r2SCAN ΔSCF on r2SCAN+rVV10 geometries gives a C atom (in C3H9O4Si; bonded to 2 H, O and C) of the adsorbed product of the step O-SiHMe(OEt)* + O3 → O-SiMe(OEt)(OOOH)* (earlier: SiHMe(OEt)2 binds at O-H and loses OEt as EtOH) on α-cristobalite SiO₂(101) surface with 4.9 single silanol groups per nm² (areal coverage of 0.61 per square nanometer) (remark: not checked against measurements; the product may have lower forms) a core-level C 1s binding-energy shift (relative to C bonded to 2 H, O and C in gaseous SiHMe(OEt)2) of 0.25 eV, an initial-state part of the C 1s shift (relative to C bonded to 2 H, O and C in gaseous SiHMe(OEt)2) of 0.81 eV and a final-state (screening) part of the C 1s shift (relative to C bonded to 2 H, O and C in gaseous SiHMe(OEt)2) of -0.56 eV.
harmonic transition-state theory on rev-vdW-DF2 predicts that the reaction AlH3(N(CH3)3)* → AlH2(N(CH3)3)* + H* on Al/Sc-terminated Al3Sc(111) precovered with 5.2 I per nm² (cell cross-section 1.16 nm^2) (remark: this method missed its lab check on clean surfaces' barriers; may be too fast, as any rise to the separated fragments isn't counted) has a log10 of the reactive sticking probability at 300 °C, assuming no blocking by the layer of 0.0.
LAK ΔSCF on r2SCAN geometries predicts that an In atom (neighbours O at 2.04, 2.13, 2.18, 2.20, 2.33 and 2.63 Å; nearest metal Ga at 3.21 Å) in non-crystalline In–Ga–Zn oxide with [In]:[Ga]:[Zn] = 2:3:1 (quenched structure 4, no defects) (remark: not checked against measurements; a learned potential made the glass) has an In 3d chemical shift in binding energy, referenced to the average of all In sites in the defect-free film of 0.11 eV.
DFT-r2SCAN gives an O vacancy with added 2 H near the interface of SiO2 on 4H-SiC(11-20) (0.6 Å into the amorphous SiO2 from interface 1) (remark: one site in one model; the passivant doesn't stay bonded at the defect; the defect moves or rebonds away from this site; the same calculation in HSE06 missed its lab check) a thermodynamic charge-state transition energy (+1/0) measured from the valence band top of 4H-SiC of 0.83 eV.
DFT (LDA) gives lanthanum- and yttrium-doped Pca2_1 HfO₂ with the two dopants on 3.12% and 3.12% of the cation sites respectively and 1.56% of the O sites vacant for charge compensation (σ = 0, one Hf₃₀LaYO₆₃ SQS supercell, coherent polarization reversal with polar/spacer layer exchange) (remark: not checked against measurements) a total energy change on polarization reversal with the dopant configuration frozen of 20.9 meV per formula unit and a half the switched polarization along c of 51.2 μC cm⁻².
r2SCAN ΔSCF on r2SCAN+rVV10 geometries predicts that a C atom (in a molecule with no bond to the surface; bonded to 3 H and N; one of 4 alike) of intact adsorbed Hf(NEtMe)4 on (0001)-oriented α-Al₂O₃ with its surface hydroxylated to 15.3 bridging OH per nm² (areal coverage of 0.73 per square nanometer) (remark: its lab check passed, but had no case like this) has a C 1s binding energy (referenced to the vacuum level of the adsorbate-free surface, calibrated to one measured line) of 289.99 eV.
DFT-r2SCAN predicts that V_O near the interface of orthorhombic HfO₂ with its (100) face on amorphous Al₂O₃ (5.9 Å deep on the o-HfO₂ side of interface 1, site bound to 3 Hf) (remark: one site in one model; shallow levels aren't counted; the defect moves or rebonds away from this site) has a favored charge state at EF = EV of orthorhombic HfO₂ of 2 e and a most stable charge state for EF at the conduction band minimum of orthorhombic HfO₂ of -2 e.
PBEsol on r2SCAN+rVV10 geometries gives a free-standing rutile (P42/mnm) TiO₂(110) slab with 6 cation layers (2×1 cell, bare, 1 Ce_Ti per 38 Å² cell, dopants in the outermost cation layer) (remark: not checked against measurements) a solution energy (taking up fluorite CeO2 and giving off rutile TiO2) of 1.290 eV per Ce and a dopant-induced shift in the vacuum-level step ΔE_vac (dopant side minus far side) of -1.66 eV.
DFT-HSE06 gives interstitial carbon near the interface between amorphous Al₂O₃ and the underlying amorphous InGaZn₄O₇ (2.0 Å into the amorphous Al2O3 from interface 2, bonded to 1 Al + 2 O at charge +2, bonded to 2 Al + 1 O at charge 0, Fermi level at the VBM of amorphous InGaZn4O7, against graphite) (remark: one site in one model; not checked against measurements) a formation energy (q = 0) of 5.47 eV.
r2SCAN with a full core hole gives an O atom (of a hydroxyl; neighbours Ga at 1.85 Å (which has 4 O), In at 2.16 Å (5 O); H at 0.990 Å; 0.99 Å from the defect) at interstitial H (charge +1; as a hydroxyl; nearest metals Ga at 2.4 Å, Ga at 2.6 Å, In at 2.8 Å, Zn at 3.1 Å and In at 3.3 Å) in non-crystalline In–Ga–Zn oxide with [In]:[Ga]:[Zn] = 1:1:2 (1 eV broadening applied, energy calibrant: measured ZnO peak) (remark: such values missed their lab check; a learned potential made the glass) a photon energy at which the O K-edge absorption cross section first reaches 0.25 Mb of 533.68 eV, a normalized first moment of the O K-edge XAS spectrum over 528–548 eV of 539.45 eV, an energy of the 1st of 2 peaks in the oxygen K-edge X-ray absorption spectrum of 535.2 eV and an O K-edge absorption peak energy (2nd of 2 peaks) of 538.9 eV.
PBE0-D3(BJ)/SMD//B3LYP-D4 predicts that Si–C bond breaking by HF₂⁻ ions in aqueous solution for SiF₃–CF₃, a cluster model of an unexposed or plasma-treated low-k dielectric film (extra explicit waters: 3, etchant: 1 M, mechanism: associative) (remark: this method missed its lab check; the change with temperature is unreliable) has a log10 of the per-bond transition state theory rate in s⁻¹ at 80 °C in 1 M etchant of -3.4.
DFT-HSE06 gives N_O defect near the interface between amorphous HfO₂ and the amorphous In₃GaZn₂O₈ beneath it (distance from interface 1 into the amorphous In₃GaZn₂O₈: 6.4 Å) (remark: one site in one model; the glass itself may hold the carrier; includes a wider rearrangement of the stack; its depth differs with its charge; this method missed its lab check) an E(+4/+2) − EV, with EV of amorphous In₃GaZn₂O₈ of 1.34 eV.